Calculated properties

NbSn2MnO8 (No. 65)
functional: r2SCAN+U
bulk modulus: 211 GPa

AlCr2C (No. 166)
functional: r2SCAN
bulk modulus: 136 GPa
observed: AlCr2C (MAX 211): bulk modulus 166 GPa (anvil cell compression)